PET-OMAD-S (machine-learned potential) predicts that ZrTaGe2 (space group Pmm2) (-0.8% uniaxial strain along [010]) has a volume of 17.6 Å³/atom.